DFT results

the gas-phase dissociative electron attachment e⁻ + HfCl3(SMe) → HfCl2(SMe) + Cl⁻ was studied in ωB97M-V//ωB97X-D3(BJ) (remark: not checked against measurements), where its 0 K thermochemical threshold energy equals 1.74 eV.
An O atom (bonded to 2 Ga and 1 Zn; 3.29 Å from the defect) at an O vacancy (charge 0; the missing O was bonded to 1 In and 3 Zn; nearest metals In at 1.4 Å, Zn at 1.7 Å, Zn at 2.1 Å, Zn at 2.4 Å and Ga at 3.7 Å) in a-InGaZnO₄ (cooling rate 270 K/ps) was studied in r²SCAN (remark: such values missed their lab check; a learned potential made the glass), where its NQCC C_Q for ¹⁷O equals 5.13 MHz and its ηQ equals 0.03.
Within harmonic transition-state theory on optB88-vdW//rev-vdW-DF2, the reaction Co(tmeda)Cl2* + SiCl3* → Co(tmeda)Cl* + SiCl4* on Si-terminated CoSi2(111) (tmeda: tetramethylethylenediamine) (remark: the same calculation in rev-vdW-DF2 missed its lab check on barriers; close to its periodic image, so may depend on the cell's size; further bonds break past the saddle) is found to have a lg(kf/s⁻¹) at 200 °C, site-normalised, unit coverages of 9.4, a lg(kf/s⁻¹) at 300 °C, site-normalised, unit coverages of 9.7, a lg(kf/s⁻¹) at 400 °C, site-normalised, unit coverages of 9.9 and a common logarithm of the rate constant of the back reaction in s⁻¹ per site, at 300 °C and unit coverages of 11.7.
the reaction of [Co(H₂O)₆]²⁺ with H₂NSO₃⁻ in water to give [Co(H₂NSO₃)(H₂O)₅]⁺ and H₂O (ligand, in any protonation state: sulfamate) was studied in ωB97M-V/C-PCM//B3LYP-D4 with no outer waters (remark: the same calculation in ωB97M-V/SMD missed its lab check), where its base-10 logarithm of the binding constant K at 25 °C equals 5.3.
the surface reaction CH₃NH_ads → CH₂NH_ads + H_ads on single-crystal Ru(0001) was studied in rev-vdW-DF2 (remark: this method missed its lab check), where its transition-state energy relative to the adsorbed reactant equals 0.50 eV.
cubic zinc-blende (F-43m) Al₀.₆₇Sc₀.₃₃N with 12.5% O on the anion sublattice and compensating cation vacancies on 4.17% of cation sites (zero stress, one Al₃₀Sc₁₆N₄₂O₆ special quasirandom structure (SQS)) was studied in HSE06 on r2SCAN+rVV10 geometries (remark: not checked against measurements), where its VBO vs. wurtzite phase, anion-site alignment equals 0.15 eV and its conduction-band offset relative to the wurtzite phase, aligned at the anions equals -0.82 eV.
Within HSE, a Pb substitutional on C (Pb_{C}) in 4H-silicon carbide (lattice site of multiplicity 2 and Wyckoff letter b, bonded to 4 Si, bond lengths averaging 1.88 Å) is found to have a zero-phonon transition energy for electron capture by the q = +1 defect of 2.07 eV, a structural relaxation energy after a defect of charge +1 captures an electron of 0.43 eV, a mean energy of the phonons coupled to electron capture by a center of charge +1 of 79 meV, a lower limit on the Huang–Rhys factor for electron capture by a center of charge +1 of 5.4, a classical ΔEb for nonradiative electron capture at charge +1 of 1.59 eV and a luminescence band maximum for radiative capture of an electron by the defect with charge +1 of 1.64 eV.
Within r2SCAN+rVV10, wurtzite-type AlN with magnesium substituted on 16.7% and silicon on 16.7% of the cation sites (zero stress, one Al₃₂Mg₈Si₈N₄₈ special quasirandom structure (SQS)) (remark: this method missed its lab check) is found to have an electromechanical coupling factor kt² of 6.7 %.
Within r2SCAN+rVV10, regular Zn-O bonding site near the all-amorphous interface of SiO₂ on InGaZnO₄ (0.6 Å into the amorphous SiO2 from interface 1, total charge 0, reaction: Zn-O + H2O → Zn-OH + H-O) (remark: one path at one site in one model; the bonds that change differ from those named; not checked against measurements) is found to have an EIS relative to neutral site + H₂O(g) of -0.52 eV, a transition-state energy relative to the isolated neutral site and gas-phase H₂O of 1.41 eV and an energy change from the isolated neutral site and gaseous H₂O to the final state of 1.14 eV.
An N atom (in C4H12N, which has no bond to the surface; bonded to 2 H and 2 C; donating 2 H bonds to O) of reacted HNEt2 (turned into C4H12N (with H from the slab, with no bond to the surface)) on amorphous SiO2 with 4.1 OH per nm² (coverage 0.69 per nm²) was studied in r2SCAN on r2SCAN+rVV10 geometries (remark: one small patch, and a learned potential made the glass; the surface is metastable, as it has a lower form; other products may be lower), where its ground-state partial charge on N from Bader analysis equals -1.21 e, its final-state partial charge on N from Bader analysis, including the charge of the core hole equals -1.24 e and its adsorbate's uptake of Bader electrons in response to core ionisation (overstates the charge transfer) equals 0.13.
The band of the rock of CH3 bonded to N (mixed with the antisymmetric N-C stretch of CH3 bonded to N; skeletal bend at Hf bonded to N and six O; the 3rd highest in wavenumber of 3 such; one mode per cell) at the reacting site after the step SiMe3(NMe2) → SiMe3* + NMe2* on bare monoclinic HfO2(-111) (1.3 nm² cell) was studied in r2SCAN+rVV10 (remark: the product may have lower forms), where its contrib. of named motion to band equals 53 %.
the surface reaction NHN_ads → NH_ads + N_ads on single-crystal Rh(211) was studied in harmonic transition-state theory on optB88-vdW//rev-vdW-DF2 (remark: the same calculation in rev-vdW-DF2 missed its lab check on barriers), where its 200 °C forward rate constant, log10(k/s⁻¹) equals 8.6, its 300 °C forward rate constant, log10(k/s⁻¹) equals 9.4, its 400 °C forward rate constant, log10(k/s⁻¹) equals 10.0 and its common logarithm of the rate constant of the back reaction in s⁻¹ per site, at 300 °C and unit coverages equals 0.8.
Within PBE0-D3(BJ) on r2SCAN+rVV10 geometries, the reaction Si-O + HBr → Si-Br + H-O of one molecule with one Si-O bond in porous organosilica glass (SiCOH) with Me/Si = 2/3 (simulation cell: Si₂₇C₁₈O₄₅H₅₄) (for one representative 1.61 Å Si–O bond, attacked Si coordinated by 4 O, leaving O by 2 Si, Si–O–Si angle 143°) (remark: not checked against measurements; the glass is a bond-switching model) is found to have an energy of the molecular precursor state relative to the gas-phase molecule plus the empty glass of -0.41 eV.
The etch step *MoCl3 + *Cl → MoCl4(g) (the Mo is an adatom, and takes Cl from the terrace) on Mo(110) with its terrace covered by 3.6 Cl per nm² (1.12 nm² slab cell) was studied in r2SCAN+rVV10 (remark: the open-shell product is less sure), where its zero-point contribution to ΔE_rxn to the separated products equals -0.03 eV.
the gas-phase reaction InCl2(NEt2) → InHCl2 + EtN=CHMe was studied in CCSD(T)//PBE0-D3(BJ) (remark: not checked against measurements), where its one-step activation enthalpy at 298 K equals 143.3 kJ/mol.
gaseous SnFCl2 (name: dichlorofluorotin) was studied in ωB97M-V//ωB97X-D3(BJ) (remark: not checked against measurements), where its IE_v equals 10.05 eV, its adiabatic ionization energy (AIE) equals 9.05 eV, its vertical electron affinity equals 3.35 eV, its adiabatic electron affinity (AEA) equals 4.10 eV and its vertical detachment energy of the anion equals 4.58 eV.